{"formula": "alpha-quartz silicon(IV) oxide", "case": "Irᵢ, charge +1, spin 1, about C2 symmetry, nucleus: O with 2 Si at 1.62 to 1.64 Å, 2.58 Å from the atom with the most spin, mean of 2 alike", "xc": "HSE06", "isotropic ¹⁷O hyperfine constant A_iso [MHz]": -28.3, "¹⁷O axial hyperfine parameter b with A∥ = a + 2b [MHz]": -3.66, "e²qQ/h for ¹⁷O [MHz]": -5.37, "EFG asymmetry parameter η": 0.54, "spin density integrated over the atom's Voronoi cell [electrons]": 0.057, "atomic s spin population ρ_s (PAW sphere) [electrons]": 0.006}
{"formula": "m-hafnium(IV) oxide", "case": "Mn_Hf, charge -2, spin 5/2, about C1 symmetry, nucleus: O with 3 Hf at 2.09 to 2.15 Å and 1 Mn at 2.44 Å, 2.44 Å from the atom with the most spin", "xc": "DD-PBE0 on HSE06 geometries", "isotropic ¹⁷O hyperfine constant A_iso [MHz]": -4.86, "¹⁷O axial hyperfine parameter b with A∥ = a + 2b [MHz]": -1.10, "e²qQ/h for ¹⁷O [MHz]": 1.61, "spin density integrated over the atom's Voronoi cell [electrons]": 0.031}